{"formula": "gaseous SeO2Br2", "case": "name: dibromodioxoselenium", "xc": "binary-encounter-Bethe (BEB) theory on G0W0 levels//ωB97X-D3(BJ)", "remark": "this method missed its lab check", "maximum total EI cross section [Å²]": 13.8}
{"formula": "gaseous Zn(OMe)", "case": "name: methoxozinc", "xc": "binary-encounter-Bethe (BEB) theory on G0W0 levels//ωB97X-D3(BJ)", "remark": "this method missed its lab check", "maximum total EI cross section [Å²]": 8.31}